Calculated properties

According to r2SCAN, monoclinic Y4N2STeSe in Cm, no. 8 has an onset of strong absorption (10 per μm) of 2.910 eV, a reflectance at 589 nm of 22.55 %, a refractive index at 589 nm of 2.806, an extinction coefficient at 589 nm of 0.078, a refractive index at 193 nm of 2.076 and an extinction coefficient at 193 nm of 1.704.

According to DD-RSH-CAM, Lu2NbVO8 in I-4m2 has an onset of strong absorption (10 per μm) of 6.906 eV, a reflectance at 589 nm of 9.904 %, a refractive index at 589 nm of 1.919, an extinction coefficient at 589 nm of 0.000, a refractive index at 193 nm of 2.367 and an extinction coefficient at 193 nm of 0.001.

According to WC, monoclinic ordered Ga0.4Al0.6P in Cm, no. 8 has an onset of strong absorption (10 per μm) of 2.923 eV, a reflectance at 589 nm of 31.64 %, a refractive index at 589 nm of 3.571, an extinction coefficient at 589 nm of 0.009, a refractive index at 193 nm of 1.196 and an extinction coefficient at 193 nm of 2.754.

According to HSE06, monoclinic K3Na3Cd3Sn2PbS12 in C2, no. 5 has an onset of strong absorption (10 per μm) of 2.982 eV, a reflectance at 589 nm of 15.42 %, a refractive index at 589 nm of 2.293, an extinction coefficient at 589 nm of 0.000, a refractive index at 193 nm of 2.374 and an extinction coefficient at 193 nm of 1.506.

According to B3PW91, monoclinic Cu4Al2InBS8 in C2, no. 5 has an onset of strong absorption (10 per μm) of 3.852 eV, a reflectance at 589 nm of 19.05 %, a refractive index at 589 nm of 2.549, an extinction coefficient at 589 nm of 0.000, a refractive index at 193 nm of 2.552 and an extinction coefficient at 193 nm of 1.065.

According to rSCAN, cubic SiN2 in Pa-3, no. 205 has an onset of strong absorption (10 per μm) of 6.687 eV, a reflectance at 589 nm of 15.30 %, a refractive index at 589 nm of 2.285, an extinction coefficient at 589 nm of 0.000, a refractive index at 193 nm of 2.869 and an extinction coefficient at 193 nm of 0.008.

According to r2SCAN+D4, tetragonal Ag3PSe4 in I-42m, no. 121 has an onset of strong absorption (10 per μm) of 1.652 eV, a reflectance at 589 nm of 26.12 %, a refractive index at 589 nm of 2.776, an extinction coefficient at 589 nm of 0.880, a refractive index at 193 nm of 1.972 and an extinction coefficient at 193 nm of 1.538.

According to SCAN, neutral argon in an interstitial position in trigonal LiRhSe2 in P-3m1, no. 164 (36-atom supercell) has an onset of strong absorption (10 per μm) of 1.201 eV, a reflectance at 589 nm of 42.47 %, an extinction coefficient at 589 nm of 1.851 and a refractive index at 193 nm of 2.114.

According to PBEsol, triclinic RuOs2P12 in P-1, no. 2 has an onset of strong absorption (10 per μm) of 1.872 eV, a reflectance at 589 nm of 46.29 %, a refractive index at 589 nm of 5.117, an extinction coefficient at 589 nm of 0.831, a refractive index at 193 nm of 1.946 and an extinction coefficient at 193 nm of 3.138.

According to optB86b-vdW, BeHg3S4 in P-43m has an onset of strong absorption (10 per μm) of 1.975 eV, a reflectance at 589 nm of 33.65 %, a refractive index at 589 nm of 3.620, an extinction coefficient at 589 nm of 0.691, a refractive index at 193 nm of 2.071 and an extinction coefficient at 193 nm of 1.413.

At the PBEsol level, monoclinic ordered GeMgSe0.5STe0.5 in Cm, no. 8 shows an onset of strong absorption (10 per μm) of 1.478 eV, a reflectance at 589 nm of 54.49 %, a refractive index at 589 nm of 4.739, an extinction coefficient at 589 nm of 2.953, a refractive index at 193 nm of 1.601 and an extinction coefficient at 193 nm of 2.118.

According to rev-vdW-DF2, orthorhombic SeO2 (selenious anhydride) in Pmc21, no. 26 (remark: doubtful: it relaxed to a cell whose proportions differ from the given one's by over 8%) has an onset of strong absorption (10 per μm) of 3.808 eV, a reflectance at 589 nm of 16.61 %, a refractive index at 589 nm of 2.376, an extinction coefficient at 589 nm of 0.000, a refractive index at 193 nm of 1.776 and an extinction coefficient at 193 nm of 1.583. When SeO2 (P42/mbc) is measured, the refractive index is 1.76 (at 589 nm).